{"compound": "ZnHgMg₂Se₄", "space_group": "I-42m", "method": "GGA-PBEsol", "remark": "doubtful", "relative permittivity εr (electronic contribution, averaged over directions)": 6.875, "static refractive index n(0) averaged over directions": 2.622}
{"compound": "BaB₂GeO₆", "space_group": "R-3", "method": "GGA-PBEsol", "relative permittivity εr (electronic contribution, averaged over directions)": 3.353, "static refractive index n(0) averaged over directions": 1.831}
{"compound": "Al₃Ga₃SbP₂As₃", "space_group": "Cm", "method": "GGA-PBEsol", "remark": "doubtful", "relative permittivity εr (electronic contribution, averaged over directions)": 11.40, "static refractive index n(0) averaged over directions": 3.377}
{"compound": "GaIn₂ScO₆", "space_group": "R3", "method": "GGA-PBEsol", "relative permittivity εr (electronic contribution, averaged over directions)": 4.774, "static refractive index n(0) averaged over directions": 2.185, "birefringence Δn (ne − no)": -0.067}
{"compound": "LiCsTeCl₆", "space_group": "P312", "method": "GGA-PBEsol", "relative permittivity εr (electronic contribution, averaged over directions)": 3.087, "static refractive index n(0) averaged over directions": 1.757, "birefringence Δn (ne − no)": -0.129}
{"compound": "K₂RbFrBr₄", "space_group": "P2/m", "method": "GGA-PBEsol", "relative permittivity εr (electronic contribution, averaged over directions)": 2.668, "static refractive index n(0) averaged over directions": 1.633}
{"compound": "SnTiPb₂O₆", "space_group": "P4/mmm", "method": "GAM", "relative permittivity εr (electronic contribution, averaged over directions)": 6.964, "static refractive index n(0) averaged over directions": 2.639, "birefringence Δn (ne − no)": 0.042}
{"compound": "Cs3RbBr4F4", "space_group": "Amm2", "method": "GGA-PBEsol", "relative permittivity εr (electronic contribution, averaged over directions)": 2.953, "static refractive index n(0) averaged over directions": 1.718}
{"compound": "K4Li2AsSb", "space_group": "Amm2", "method": "GGA-PBEsol", "remark": "doubtful", "relative permittivity εr (electronic contribution, averaged over directions)": 6.739, "static refractive index n(0) averaged over directions": 2.596}
{"compound": "Ca₆S₂OCl₆", "space_group": "P-31m", "method": "GAM", "relative permittivity εr (electronic contribution, averaged over directions)": 3.178, "static refractive index n(0) averaged over directions": 1.783, "birefringence Δn (ne − no)": -0.113}
{"compound": "LaNa₂SbS₄", "space_group": "P2/m", "method": "GGA-PBEsol", "relative permittivity εr (electronic contribution, averaged over directions)": 7.216, "static refractive index n(0) averaged over directions": 2.686}
{"compound": "Ag₃PS₃", "space_group": "R3c", "method": "GGA-PBEsol", "relative permittivity εr (electronic contribution, averaged over directions)": 8.956, "static refractive index n(0) averaged over directions": 2.993}
{"compound": "ZnMg₅Ge₃O₁₂", "space_group": "P1", "method": "r²SCAN+D3(BJ)-ATM", "relative permittivity εr (electronic contribution, averaged over directions)": 2.748, "static refractive index n(0) averaged over directions": 1.658}
{"compound": "LaAgMo2O8", "space_group": "I-4", "method": "GGA-PBEsol", "relative permittivity εr (electronic contribution, averaged over directions)": 5.049, "static refractive index n(0) averaged over directions": 2.247}
{"compound": "ScGa2AlN4", "space_group": "Pm", "method": "GGA-PBEsol", "relative permittivity εr (electronic contribution, averaged over directions)": 5.867, "static refractive index n(0) averaged over directions": 2.422}
{"compound": "NaLiWO4", "space_group": "R3", "method": "r²SCAN", "relative permittivity εr (electronic contribution, averaged over directions)": 2.466, "static refractive index n(0) averaged over directions": 1.570, "birefringence Δn (ne − no)": 0.004}
{"compound": "V₂Ca₂O₇", "space_group": "C2/m", "method": "GGA-PBEsol", "relative permittivity εr (electronic contribution, averaged over directions)": 3.772, "static refractive index n(0) averaged over directions": 1.942}
{"compound": "CsInBr3", "space_group": "R-3", "method": "GAM", "remark": "doubtful", "relative permittivity εr (electronic contribution, averaged over directions)": 5.707, "static refractive index n(0) averaged over directions": 2.389}
{"compound": "K7LiO4", "space_group": "P-43m", "method": "GGA-PBEsol", "relative permittivity εr (electronic contribution, averaged over directions)": 3.244, "static refractive index n(0) averaged over directions": 1.801, "birefringence Δn (ne − no)": 0.000}
{"compound": "Sb₂Ga₂O₄SeS", "space_group": "I4mm", "method": "GGA-PBEsol", "relative permittivity εr (electronic contribution, averaged over directions)": 8.542, "static refractive index n(0) averaged over directions": 2.923}
{"compound": "MgPtO3", "space_group": "R3c", "method": "GGA-PBEsol", "remark": "doubtful", "relative permittivity εr (electronic contribution, averaged over directions)": 9.348, "static refractive index n(0) averaged over directions": 3.057}
{"compound": "HgSb₂SeSCl₂", "space_group": "Cm", "method": "GGA-PBEsol", "remark": "doubtful", "relative permittivity εr (electronic contribution, averaged over directions)": 10.40, "static refractive index n(0) averaged over directions": 3.225}
{"compound": "ZrRb₂BrCl₅", "space_group": "I4mm", "method": "GGA-PBEsol", "relative permittivity εr (electronic contribution, averaged over directions)": 3.166, "static refractive index n(0) averaged over directions": 1.779, "birefringence Δn (ne − no)": 0.027}
{"compound": "TlLi₂AsSe₄", "space_group": "I-42m", "method": "GGA-PBEsol", "remark": "doubtful", "relative permittivity εr (electronic contribution, averaged over directions)": 9.860, "static refractive index n(0) averaged over directions": 3.140}
{"compound": "Ta₂AlLuO₈", "space_group": "P2", "method": "GGA-PBEsol", "relative permittivity εr (electronic contribution, averaged over directions)": 4.756, "static refractive index n(0) averaged over directions": 2.181}
{"compound": "LiCsTeBr₆", "space_group": "P312", "method": "GGA-PBEsol", "relative permittivity εr (electronic contribution, averaged over directions)": 3.627, "static refractive index n(0) averaged over directions": 1.904, "birefringence Δn (ne − no)": -0.219}
{"compound": "KTlHgSnTe4", "space_group": "I222", "method": "GGA-PBEsol", "remark": "doubtful", "relative permittivity εr (electronic contribution, averaged over directions)": 14.78, "static refractive index n(0) averaged over directions": 3.845}
{"compound": "Mg2Cd2Zn2Se5S", "space_group": "C2", "method": "GGA-PBEsol", "remark": "doubtful", "relative permittivity εr (electronic contribution, averaged over directions)": 6.323, "static refractive index n(0) averaged over directions": 2.514}
{"compound": "AlNbO4", "space_group": "C2/c", "method": "GGA-PBEsol", "relative permittivity εr (electronic contribution, averaged over directions)": 5.751, "static refractive index n(0) averaged over directions": 2.398}
{"compound": "Ca₁₀N₄Se₃S", "space_group": "P1", "method": "GGA-PBEsol", "remark": "doubtful", "relative permittivity εr (electronic contribution, averaged over directions)": 6.060, "static refractive index n(0) averaged over directions": 2.462}
{"compound": "CdGeBr₄", "space_group": "C2/m", "method": "N12", "remark": "doubtful", "relative permittivity εr (electronic contribution, averaged over directions)": 4.817, "static refractive index n(0) averaged over directions": 2.195}
{"compound": "Y₄Si₃GeO₁₄", "space_group": "P2₁", "method": "GGA-PBEsol", "relative permittivity εr (electronic contribution, averaged over directions)": 3.567, "static refractive index n(0) averaged over directions": 1.889}